optB86b-vdW on r²SCAN geometries predicts that ruthenium diffusion via vacancies in copper dialuminide (CuAl2) (space group I4/mcm, tetragonal) (Al-site substitutional–vacancy pair, vacancy also on the Al site) (remark: the same calculation in r2SCAN missed its lab check; an upper bound) has an activation energy of diffusion at a fixed vacancy concentration of 0.73 eV.
harmonic transition-state theory on r²SCAN+rVV10//rev-vdW-DF2 predicts that the dissociation step *CH3C(N)NCH(CH)CH2 → *CH3C(N)N + *CH2CHCH on the (110) facet of CoAl terminated by both Al and Co (remark: the same calculation in rev-vdW-DF2 missed its lab check on barriers; the slab's lower magnetic state isn't used) has a log₁₀ of the forward rate constant kf (s⁻¹) at 200 °C of 6.8, a log₁₀ of the forward rate constant kf (s⁻¹) at 300 °C of 8.0, a log₁₀ of the forward rate constant kf (s⁻¹) at 400 °C of 8.8 and a log10 kb (s⁻¹ per site, unit coverages) at 300 °C of 4.0.
r²SCAN+rVV10 gives the reaction AlMe3 → AlMe2* + Me* (AlMe3 = trimethylaluminium) at a full inhibitor layer of aniline (bound by aniline → C6H6N* + ½ H2; 2.0 per nm²), less one molecule per cell, on clean tungsten (110) surface (supercell area of 1.48 nm²) (remark: not checked against measurements) a TS energy relative to separated reactants of -2.05 eV, an activation energy from the adsorbed state of 0.14 eV and a reaction energy with the products still adsorbed, referenced to the separated reactants of -2.75 eV.
PBEsol ΔSCF on r²SCAN+rVV10 geometries gives a C atom (in C6H6N; bonded to H and 2 C; one of 2 alike) of the adsorbed product of the step aniline → NHPh* + H* (aniline dissociates at a bond to H) on adsorbate-free Co(0001) (surface coverage 1.19 nm⁻²) (remark: not checked against measurements; the product may have lower forms) a ΔBE(C 1s) vs. C bonded to H and 2 C in C6H5NH2(g) (heavy-neighbor distances 1.39 and 1.40 Å, adsorbate-free surface work function added) of -0.19 eV.
HSE06 ΔSCF on r²SCAN+rVV10 geometries gives an N atom (in C12H30HfN3; bonded to 2 C and Hf, and to Hf of the surface; one of 2 alike) of the adsorbed product of the step O-H* + Hf(NEt2)4 → O-Hf(NEt2)3* + HNEt2 on hydroxylated monoclinic HfO2(-111) surface (2.3 terminal OH/nm², 2.3 bridging OH/nm²) (surface coverage 0.76 nm⁻²) (remark: not checked against measurements; the product may have lower forms) a core-level N 1s binding-energy shift (relative to N bonded to 2 C and Hf in gaseous Hf(NEt2)4) of 0.44 eV.
scalar-relativistic r²SCAN predicts that an isolated neutral F–Al atom pair (spin-polarized (unrestricted), lowest state found) has a number of spin-up minus spin-down electrons with the atoms 0.9 Å apart of 0.00, a number of spin-up minus spin-down electrons with the atoms 1 Å apart of 0.00, a number of spin-up minus spin-down electrons with the atoms 1.1 Å apart of 0.00, a number of spin-up minus spin-down electrons with the atoms 1.2 Å apart of 0.00, a number of spin-up minus spin-down electrons with the atoms 1.3 Å apart of 0.00 and a number of spin-up minus spin-down electrons with the atoms 1.4 Å apart of 0.00.
HSE06 ΔSCF predicts that an O atom (bonded to 3 Hf at 2.00 to 2.21 Å; 0.3 Å from the defect's centre; 4.3 Å into the amorphous HfO2 from the interface) at an O vacancy (charge +2; 4.4 Å into the amorphous HfO2 from the interface) in a stack of amorphous HfO2/amorphous In3GaZn2O8 heterostructure (remark: atoms' shifts narrowly missed their lab check; one small model of the interface; includes a wider rearrangement of the stack; atoms move off their sites; the defect has rebonded away from its first site) has an O 1s core-level shift relative to the same atom in the defect-free structure of 0.53 eV.
PBEsol ΔSCF on r²SCAN+rVV10 geometries gives a C atom (bonded to 2 H, N and C; one of 2 alike) of gaseous (diethylamino)trimethylsilane (SiMe3(NEt2)) (free gas-phase molecule) a C 1s XPS binding energy on the vacuum scale with single-line experimental calibration of 291.12 eV and a XPS chemical shift of C 1s vs. C bonded to 4 H in CH4(g) of 0.28 eV.
DFT (r2SCAN) predicts that an O atom (of a hydroxyl; neighbours In at 2.26 Å (which has 6 O), In at 2.28 Å (5 O), In at 2.33 Å (6 O); H at 0.980 Å; 0.98 Å from the defect) at interstitial H (charge +1; as a hydroxyl; nearest metals In at 2.7 Å, In at 2.7 Å, Ga at 2.8 Å, In at 2.8 Å and In at 2.9 Å) in non-crystalline In-Ga oxide of metal composition In:Ga = 1:1 (remark: not checked against measurements; a learned potential made the glass; includes a lasting rearrangement of the glass; without the cell's charged background, about 0.2 eV higher per unit of positive charge; with the core hole its sign may differ) has an O 1s binding energy shift without final-state effects, relative to the O average in the defect-free film of 0.88 eV and an initial-state O 1s core-level binding energy shift relative to the same atom in the defect-free structure of 1.35 eV.
RPBE//rev-vdW-DF2 gives adsorbed CH3C(CH2)NCCH on Co/Si-terminated CoSi(100) (remark: the same calculation in rev-vdW-DF2 missed its lab check) a formation energy E_f with respect to gaseous CH4, NH3 and H2 of 7.36 eV.
r²SCAN on HSE06 geometries gives C on O's site next to N on O's site in α-quartz SiO2 (space group P3221) (charge 0, spin 1/2, about C1 symmetry, nucleus: Si with 3 O at 1.62 to 1.64 Å and 1 C at 1.87 Å, 1.87 Å from the atom with the most spin) (remark: the isotropic part lacks core polarization) a Si-29 contact hyperfine constant of 32.5 MHz and a silicon-29 dipolar hyperfine coupling constant (A∥ − A_iso)/2 of -3.32 MHz.
ωB97X-D3(BJ) predicts that gaseous HfBr⁺ (singlet, cation of: hafnium monobromide) has a Hf-Br internuclear distance of 2.344 Å.
r²SCAN-D4//ωB97X-D3(BJ) gives the gas-phase dissociative ionization e⁻ + Ru(C6H6)(C4H6) → Ru(C6H6)⁺ + 1,3-C4H6 + 2 e⁻ (ligand: butadiene) (remark: not checked against measurements) a thermodynamic energy threshold E_thr at 0 K of 9.97 eV.
DFT (LDA) gives Pca2₁ Hf0.5Zr0.5O2 with 6.25% Cd on cation sites, compensated by vacancies on 3.12% of O sites (zero external stress, single Hf15Zr15Cd2O62 SQS cell, concerted ferroelectric switching by O migration across the cation layers via Pbcm) (remark: the same calculation in r2SCAN+rVV10 missed its lab check; real films switch at far lower fields) an Ec,int from the path's maximum slope, forward direction of 18.5 MV/cm and a backward intrinsic coercive field (maximum-slope estimate from the switching path) of 18.6 MV/cm.
ωB97M-V/SMD//B3LYP-D4 predicts that the second transition state in the aqueous cleavage of the Y-O bond of YCl2(H2O)-OY(OH)2(H2O) (a cluster model of Y2O3) by HCl (3 further explicit waters, etchant at 1 mol/L, its parts already together, a path on which the metal first binds the new group; at this point: 2 H transfers) has a Wiberg bond index of the Y–O bond to the leaving group of 0.25, a net atomic charge of the yttrium centre from intrinsic atomic orbitals of 1.12 e and an IAO atomic charge on the departing O atom of -0.69 e.
PBEsol on r²SCAN geometries predicts that Cd_Cu at the (111) intrinsic stacking fault in copper (Cu) (space group Fm-3m, cubic) (remark: not checked against measurements) has a segregation energy at the site closest to the fault plane (negative = bound) of -0.042 eV.
DFT (PBEsol) predicts that the Σ25 [11-2](534) symmetrical tilt grain boundary in face-centered cubic iridium (remark: not checked against measurements) has an ideal work of separation of 4.41 J m⁻².
rev-vdW-DF2 gives HCOO adsorbed on Ru(0001) (A = 1.02 nm²) (remark: lies above a mixture of thinner and denser layers in rev-vdW-DF2) an electron work function at a surface coverage of 2.9 nm⁻² of 4.46 eV, a mean Bader charge per adsorbate at 2.9 per nm² of -0.57 e, an electron work function at a surface coverage of 3.9 nm⁻² of 4.23 eV and a mean Bader charge per adsorbate at 3.9 per nm² of -0.56 e.
r²SCAN ΔSCF predicts that interstitial nitrogen in beta-trisilicon tetranitride (charge -1, on the N site with 3 Si at 1.73 to 1.74 Å, atom: N with 3 Si at 1.67 to 1.74 Å, 2.3 Å from the defect) (remark: such values missed their lab check) has a N 1s binding energy shift with respect to the corresponding site in the pristine bulk of -1.05 eV, a N 1s core-level shift with respect to the site-averaged pristine bulk value of -1.35 eV, a N 1s BE shift due to initial-state effects, relative to the same lattice site in the pristine bulk of -1.06 eV and a final-state relaxation contribution to the N 1s BE shift from the perfect-lattice value at the same site of 0.01 eV.
r²SCAN+rVV10//rev-vdW-DF2 gives the bond scission of adsorbed MoHI3 that gives MoI3* and H* on molybdenum (110) (remark: this method puts whole depositions too far uphill; a bond is so stretched that an adsorbate may be little more than its pieces) a reaction energy with each species adsorbed separately of -0.15 eV.
r²SCAN + a Boltzmann-Landauer line model predicts that a polycrystalline C11b WSi2 interconnect line with no liner (aspect ratio 2, 295 K, diffuse walls, grain length = line width) (remark: not checked against measurements; some of the line model's inputs missed their lab checks; the grain boundaries' resistance may depend on the cell; the grain boundaries' resistance may not be converged; another form of a grain boundary would change it) has a resistivity including size effects at 8 nm trench width of 288 micro-ohm cm, a resistivity including size effects at 10 nm trench width of 233 micro-ohm cm, a resistivity including size effects at 15 nm trench width of 159 micro-ohm cm, a resistivity including size effects at 20 nm trench width of 122 micro-ohm cm and a resistivity including size effects at 50 nm trench width of 55.1 micro-ohm cm.
ωB97M-V//r²SCAN+rVV10 predicts that the reaction O-H* + Ru(tmm)(CO)3 → O-Ru(CO)3(tmm·H)* (Ru(tmm)(CO)3 = tricarbonyl(trimethylenemethane)ruthenium) at a full inhibitor layer of acetic acid (bound by AcOH + OH* → C2H3O2* + H2O; 4.5 per nm²), less one molecule per cell, on hydroxylated monoclinic ZrO2(-111), with 4.5 bridging OH per nm² (1.33 nm² cell) (remark: not checked against measurements) has a TS energy relative to separated reactants of 1.09 eV, an activation energy from the adsorbed state of 2.10 eV, an inhibitor-induced shift in transition-state energy (inhibited minus uninhibited surface, each at its best site) of 0.65 eV and a reaction energy with the products still adsorbed, referenced to the separated reactants of 0.01 eV.
r²SCAN+rVV10 predicts that silicon-doped wurtzite Al0.75Sc0.25N (18.8% of the cation sites) with 6.25% compensating cation vacancies (fully relaxed, single Al24Sc12Si9N48 SQS) has an average Born effective charge of N perpendicular to the c axis of -2.70 e and a Z*33(N), mean, with axis 3 along c of -2.87 e.
hybrid DFT (HSE06) gives wurtzite Ga0.75Sc0.25N with 8.33% B on the cation sublattice (fully relaxed, single Ga32Sc12B4N48 SQS) (remark: not checked against measurements) a √(C33^D/ρ) of 7.56 km s⁻¹.
r²SCAN + spin-orbit coupling + Boltzmann transport with a constant mean free path gives Pt2Ga (space group Pmma) (r2SCAN structure, axes b < c < a) (remark: the same calculation in r2SCAN missed its lab check) an initial slope dρ_H/dB of the ordinary Hall resistivity for B ∥ a at 295 K (negative if electron-like) of 5.25 ×10⁻¹⁰ m³/C, a weak-field ordinary Hall coefficient at 295 K with the magnetic field along the b axis of -9.44 ×10⁻¹⁰ m³/C, an initial slope dρ_H/dB of the ordinary Hall resistivity at 295 K for B ∥ c (negative if electron-like) of 24.6 ×10⁻¹⁰ m³/C and a direction-averaged ordinary low-field Hall coefficient RH at 295 K (negative for electrons) of 6.82 ×10⁻¹⁰ m³/C.
scalar-relativistic r²SCAN predicts that an isolated neutral O–Ga atom pair (lowest-lying state found, measured from the free-atom dissociation limit) (remark: not checked against measurements) has an interaction energy ΔE_int at 1.5 Å of -3.722 eV.
r²SCAN on r²SCAN+rVV10 geometries predicts that Zr in place of Ti at the 180° domain wall on (100) in tetragonal PbTiO3 (with a and b clamped to SrTiO3, charge 0, defect at (0.5, 0.5, 0.5) of the non-polar parent's cell, one defect per 145 Å² of wall) (remark: not checked against measurements) has an Eb to the domain wall (positive if attractive) of 0.085 eV and a magnitude of the defect energy difference between the two domains of 0.000 eV.
r²SCAN+rVV10 gives a parallel MoSe2 bilayer whose stacking order changes from AbA BcB to AbA CaC as one layer slides over the other (under 0.5 GPa of vertical compressive stress, atomic planes lettered upward, capitals mark anions) (remark: not checked against measurements) an in-plane lattice constant held at the single-layer value of 3.302 Å, a change in the potential step ΔV = V(vacuum above) − V(vacuum below) of 110.4 mV, an out-of-plane 2D switchable polarisation (magnitude of ΔPz/2) of 0.489 pC/m, a barrier to relative in-plane translation of the layers of 18.21 meV per unit cell, an areal sliding energy barrier of 1.928 meV Å⁻² and an interlayer shear strength of 508 MPa.
DD-r²SCAN gives substitutional beryllium in diamond (carbon) (μ_tot(q = +1) = 3 μB, μ_tot(q = 0) = 2 μB) (remark: the spin is unsure; such barriers missed their lab check, and real ones can be far lower) a height of the crossing point above the initial-state minimum in the configuration coordinate diagram, hole capture at q = 0 of 0.00 eV and an Eb (Marcus), hole capture, q = 0 of 0.00 eV.
r²SCAN with half a core hole gives an O atom (of a hydroxyl; neighbours Ga at 1.88 Å (which has 4 O), Zn at 2.06 Å (5 O); H at 0.992 Å; 0.99 Å from the defect) at interstitial H (charge +1; as a hydroxyl; nearest metals Zn at 2.3 Å, Ga at 2.4 Å, Zn at 2.8 Å, In at 3.0 Å and Ga at 3.1 Å) in InGaZnO4 (amorphous) (remark: such values missed their lab check; a learned potential made the glass; the structure isn't a minimum in HSE06; includes a lasting rearrangement of the glass) an O K-edge absorption onset shift relative to the same atom without the defect of 2.10 eV and a shift in the center of gravity of the O K-edge absorption relative to the same atom without the defect of 1.28 eV.
PBE0-D3(BJ)/SMD//B3LYP-D4 predicts that the Ge–H bond-breaking reaction of GeF3-H with HF in water (microsolvated by 3 extra waters, 1 mol/L etchant, associative route, not the most favorable path found) (remark: this method missed its lab check; rough, as a constrained structure stands in for a saddle; ωB97M-V's barriers for Ge and SiGe are far above those from measured etch rates) has a maximum Gibbs energy rise from the reactants or any minimum to a later transition state at 25 °C of 92.8 kJ/mol.
harmonic transition-state theory on rev-vdW-DF2 predicts that the reaction Ta(NH2)F3* → TaF3* + NH2* on N-terminated ε-TaN(10-11) (remark: this method missed its lab check on barriers) has a log₁₀ of the forward rate constant kf (s⁻¹) at 200 °C of 6.3, a log₁₀ of the forward rate constant kf (s⁻¹) at 300 °C of 7.5, a log₁₀ of the forward rate constant kf (s⁻¹) at 400 °C of 8.4 and a log10 kb (s⁻¹ per site, unit coverages) at 300 °C of 4.7.